First-principles data

In₃BN₄ [Cmc2₁] by LDA => me* 0.10 mₑ
CeB6 [Pm-3m], +1% uniaxial strain along [111], other dimensions held by PBE => mean nearest-neighbour distance 1.840 Å, shortest Ce nearest-neighbour distance 3.025 Å, maximum first-shell Ce–neighbour separation r_max 3.056 Å